DFT results

Calculations on a single W adatom on Al(111) with W in a quarter of its top layer with DFT (PBEsol) (remark: the same calculation in r2SCAN+rVV10 missed its lab check on metal adatoms; the adatom is partly embedded, or the surface buckles under it; the added element's arrangement is assumed) yield an adsorption energy from the free atom (negative if bound) of -6.411 eV. With DFT (PBEsol), we obtain for a single Cl adatom on the Ir(100) surface (remark: not checked against measurements) an adsorption energy from the free atom (negative if bound) of -3.740 eV. Calculations on an isolated Mn adatom on Pt(111) under 1.5% biaxial compressive strain with RPBE (remark: the same calculation in r2SCAN+rVV10 missed its lab check on metal adatoms) yield an adsorption energy from the free atom (negative if bound) of -3.477 eV. With rev-vdW-DF2, we obtain for an isolated Ni adatom on the clean, W-terminated WC(0001) surface (remark: the same calculation in r2SCAN+rVV10 missed its lab check on metal adatoms; the program warned about an electronic state) an adsorption energy from the free atom (negative if bound) of -4.819 eV. Calculations on an isolated Ta adatom on Mo(110) under 3% biaxial tensile strain with r²SCAN+rVV10 (remark: this method missed its lab check on metal adatoms) yield an adsorption energy from the free atom (negative if bound) of -7.173 eV. With DFT (PBEsol), we obtain for a single W adatom on Au-substituted Cu(111) (Au in 1/4 of the top layer) (remark: the same calculation in r2SCAN+rVV10 missed its lab check on metal adatoms; the added element's arrangement is assumed) an adsorption energy from the free atom (negative if bound) of -3.642 eV. Calculations on an isolated Si adatom on single-layer MoTe$_{2}$ with HSE06+D3(BJ)//r²SCAN+rVV10 (remark: not checked against measurements; functionals disagree on its spin) yield an adsorption energy from the free atom (negative if bound) of -1.599 eV. With DFT (PBEsol), we obtain for a single Mo adatom on Mn-substituted Ta(110) (Mn in 1/4 of the top layer) (remark: the same calculation in r2SCAN+rVV10 missed its lab check on metal adatoms; the clean slab's structure differs between functionals; the added element's arrangement is assumed) an adsorption energy from the free atom (negative if bound) of -6.469 eV.